Calculated properties

compound, space group, case, theory, remark, result
TbH2O2Cl, P21/m, -, DFT-r2SCAN, not the ground state, formation energy from the elements -2.28 eV/atom
tetragonal Li2SrSiO4, I-42m, "neutral Si-on-Li antisite (Si_{Li}), vs. pure elements, 32 atoms/cell", DFT-PBEsol, -, formation enthalpy 5.14 eV
tetragonal Sc2CoAl4Ge2, I4/mmm, -, PET-OMat-S (machine-learned potential), -, min. optical phonon freq. at Γ (imag. as negative) 89.46 cm⁻¹
hexagonal Zr3O, P6_322, -, r2SCAN-L, -, electronic DOS in a window of about ±0.4 eV centered on the Fermi energy 0.680 states/eV per atom
orthorhombic Ba3AlInO6, Cmcm, -, MACE-MPA-0 (machine-learned potential), -, formation energy from the elements -2.58 eV/atom
Al2BAs3, I-4m2, "neutral B vacancy, 30-atom cell, from the pure elements", optPBE-vdW, doubtful: it includes the strain energy of another functional's geometry, formation enthalpy 1.01 eV
tetragonal MgZnSi2N4, I-4, -, DFT-HSE06, -, computed energy gap 4.57 eV
tetragonal GdNi4As2, P4_2/mnm, -, SevenNet-l3i5 (machine-learned potential), -, Voigt–Reuss–Hill shear modulus 49.25 GPa; E_VRH 132.8 GPa; C11 187.7 GPa; C12 122.3 GPa; C13 117.8 GPa; C33 219.4 GPa
Al2NP, P-4m2, "neutral Cu interstitial, 32-atom cell, from the pure elements", SevenNet-l3i5 (machine-learned potential), -, formation enthalpy 1.49 eV
hexagonal Hf3GaN2, P6_3/mmc, "Si-for-Ga substitution (Si_{Ga}), 25% Si doping", DFT-r2SCAN, -, unit-cell parameter a 3.178 Å; c-axis length 19.17 Å; avg. dopant–NN distance (12 neighbors) 2.966 Å; volume change per atom -0.770 %
monoclinic Sr2SiO4, -, "Hf-for-Sr substitution (Hf_{Sr}) (8-fold site), 1 out of 8", SCAN+rVV10, -, net μ_spin per cell 1.999 μB
rhombohedral Rb4SSe(11-20), R-3m, 5.5 Å slab, DFT-PBEsol, -, VBM depth below vacuum 3.14 eV
MoP2, Cmc21, -, OFR2, -, electronic DOS in a window of about ±0.4 eV centered on the Fermi energy 0.183 states/eV per atom
monoclinic Ga2Al2PAs3, Cm, -, revM11, -, computed largest energy gap near the Fermi level 6.341 eV; computed energy gap between occupied and unoccupied states 6.341 eV
hexagonal Ti6FeGe2, P-62m, "neutral Ti vacancy (V_{Ti}) (13-fold site), supercell size: 27 atoms", DFT-PBEsol, -, average outward displacement of the defect's nearest neighbors -0.021 Å; maximum change in position of a host atom 0.128 Å
monoclinic Ti4NbNi3Ge4, Pm, "neutral Ni vacancy (V_{Ni}) (3-fold site), vs. pure elements, 24 atoms/cell", mBEEF, doubtful: it includes the strain energy of another functional's geometry, formation enthalpy 2.10 eV
tetragonal Ag10Zn2AsP, I4/mmm, -, DFT (LDA), doubtful: it includes the strain energy of another functional's geometry, "energy of mixing ΔE_mix (reference states: Ag5ZnP and Ag5ZnAs, both in space group P4/mmm) 1.323 meV/atom"
triclinic Pd7Cu4In, P-1, -, SevenNet-0 (machine-learned potential), -, formation energy from the elements -0.18 eV/atom
tetragonal Mg12AuIn3, P4/mmm, "Tl-for-In substitution (Tl_{In}) (site 1 of 2), 1 out of 6", TM, -, electronic DOS in a window of about ±0.4 eV centered on the Fermi energy 0.430 states/eV per atom
rhombohedral Ta6Ru7, R-3m, -, DFT-PBEsol, -, volume per atom 15.5 Å^3/atom
FeCoNi2, P-3m1, -, DFT-r2SCAN, -, electronic DOS in a window of about ±0.4 eV centered on the Fermi energy 0.918 states/eV per atom; electron spin polarization in an energy window around EF -68.16 %; highest spin moment of any atom 2.878 μB
CoAgCu5, R3m, "(11-20) surface, 3.9 Å film", DFT-PBEsol, -, computed energy gap 0.00 eV
rhombohedral Ti5Si(10-10), R32, 7.2 Å slab, DFT-r2SCAN, -, E_vac − EF 3.37 eV
trigonal NiRe2O8, P-3m1, -, rMS-RPBEl, doubtful: it includes the strain energy of another functional's geometry, formation energy from the elements -1.24 eV/atom
trigonal Sr3Ga3Si2SbO14, P321, "Cd-for-Ga substitution (Cd_{Ga}), 16.7% Cd doping", DFT-HSE06, -, computed largest energy gap near the Fermi level 3.838 eV; computed energy gap between occupied and unoccupied states 1.094 eV; net μ_spin per cell 1 μB; highest spin moment of any atom 0.248 μB
tetragonal HfTe, P4/nmm, "isolated sheet, thickness of 2 layers", DFT (LDA), -, electronic DOS in a window of about ±0.2 eV centered on the Fermi energy 0.715 states/eV per atom
ScAs3S6, P21/m, "Si substituting for As (site 3 of 3), 1 in 12", MACE-MPA-0 (machine-learned potential), doubtful: it includes the strain energy of another functional's geometry, ΔE_sub -0.32 eV
orthorhombic Li3AgO4, Pmmm, -, SevenNet-l3i5 (machine-learned potential), -, maximum zone-centre vibrational frequency of the computational cell 877.7 cm⁻¹
monoclinic Au3Ag2CuIn2(0 1 0), Cm, 4.5 Å slab, DFT-r2SCAN, -, specific surface energy 0.78 J/m^2
AgGaP2S6, C2, "sheet, 2 layers", TASK, -, VBM depth below vacuum 6.01 eV
orthorhombic Mg2Cd2S3Se, Pmmm, -, MACE-MPA-0 (machine-learned potential), -, volume per atom 20.3 Å^3/atom
orthorhombic In2AlNP2(1 0 0), Imm2, 9.4 Å slab, DFT-HSE06, -, VBM depth below vacuum 5.49 eV